dissociation of adsorbed AlCl2I into AlClI* and Cl* on Al-terminated Ni2Al3(10-11) by rev-vdW-DF2 -> d$_{TS}$(Al-Cl), breaking bond 3.42 Å, magnitude of the imaginary vibrational wavenumber at the saddle point, slab kept rigid 74 cm^-1, net charge on the adsorbate at the saddle point (Bader partitioning) -1.50 e, E$_{ZPE}$(TS) − E$_{ZPE}$(IS) -0.02 eV
reaction Al(dmap)Cl2* → Al(dmap)Cl* + Cl* on Al-terminated NiAl(100), dmap: 1-dimethylamino-2-propoxide by rev-vdW-DF2 -> d$_{TS}$(Al-Cl), breaking bond 3.04 Å, magnitude of the imaginary vibrational wavenumber at the saddle point, slab kept rigid 48 cm^-1, net charge on the adsorbate at the saddle point (Bader partitioning) -1.60 e, E$_{ZPE}$(TS) − E$_{ZPE}$(IS) 0.00 eV